binary-encounter-Bethe (BEB) theory on Hartree-Fock orbitals with an ωB97M-V threshold gives gaseous FeH(CO)3 (name: tricarbonylhydridoiron) (remark: not checked against measurements; Hartree-Fock's electronic state may differ from DFT's) a peak total electron-impact ionization cross section of 10.6 Å² and an electron energy at the peak of the ionization cross section of 100 eV. transition-state theory on r2SCAN+rVV10 predicts that the reaction [C11H19O2]* + MoO2Cl2 → Cl* + [C11H19O2]MoO2Cl at a full inhibitor layer of 2,2,6,6-tetramethyl-3,5-heptanedione (enol) (bound by Hthd + NH2* → C11H19O2* + NH3; 1.7 per nm²), less one molecule per cell, on a-Si3N4 with an areal density of 4.3 per nm² for NH2 and 4.3 per nm² for NH (1.16 nm² cell, gas at 10 Pa) (remark: not checked against measurements; its edge-sharing tetrahedra may be unusually reactive; one patch of a glass that a learned potential made; the reference layer relaxed to a lower form; the slab has a lower form; with estimated vibrations) has a log10 of the net rate per site in s⁻¹, ignoring competing reactions (250 °C) of -17.4, a log10 of the net rate per site in s⁻¹, ignoring competing reactions (400 °C) of -13.6 and a log10 of the net rate per site in s⁻¹, ignoring competing reactions (550 °C) of -11.2. RPBE on rescaled r2SCAN geometries predicts that a freestanding 0.71 nm (111) film of elemental silver (Fm-3m) (3 atomic layers, 300 K, current along [10-1]) (remark: not checked against measurements) has a ballistic conductance per width (Fermi level shifted by -0.2 eV) of 8.16 G₀/nm, a ballistic conductance per width (Fermi level shifted by -0.1 eV) of 8.35 G₀/nm, a ballistic conductance per width (Fermi level shifted by +0.1 eV) of 8.58 G₀/nm and a ballistic conductance per width (Fermi level shifted by +0.2 eV) of 8.80 G₀/nm. ωB97M-V/SMD//B3LYP-D4 with no outer waters predicts that the aqueous conversion of [BiF4(H2O)]⁻ (distorted square pyramidal, singlet) to [BiF4]⁻ (seesaw, singlet) (balanced by liquid water) (remark: not checked against measurements) has a standard Gibbs energy change at 25 °C of -6.3 kJ/mol.